DFT results

* Sc3GaN4 (C2/m, monoclinic): DFT (r2SCAN) mean distance between the gallium site and the 6 closest atoms 2.201 angstrom